Computed values

At the ωB97X-D3(BJ) level, the prereaction complex for the ligand exchange PtF6(g) + In(CH3)3(g) → Pt(CH3)F5(g) + In(CH3)2F(g) (S = 1) shows a Pt-F bond length (bond that breaks during the reaction) of 2.06 Å, a Pt-F Mayer bond order (bond broken by the reaction) of 0.37, an In-C bond length (bond that breaks during the reaction) of 2.57 Å, an In-C Mayer bond order (bond broken by the reaction) of 0.42, a d(Pt–C) for the bond formed by the reaction of 4.37 Å and a MBO of the Pt–C bond that forms in the reaction of 0.00.